Crystal & System & Functional & Remark & Harmonic frequency ω [cm⁻¹] \\
\hline
(101) surface of α-cristobalite SiO$_2$ with 4.9 Q³ silanols/nm² & band of the Si-O stretch of OH bonded to Si (mixed with the bend of OH bonded to Si; motion of the slab's own bonds; the lower in wavenumber of 2 such; one mode per cell) at the reacting site before the step O-MoCl4* + SiH4 → O-MoHCl3* + SiH3Cl (earlier: MoCl5 binds at O-H and loses Cl as HCl), 1.6 nm² cell & rev-vdW-DF2 & such values missed their lab check in r2SCAN+rVV10 & 887 \\